{"compound": "FrCdCmSe3", "space_group": "Cmcm", "method": "r2SCAN+rVV10", "M_tot [μB per formula unit]": 0.00}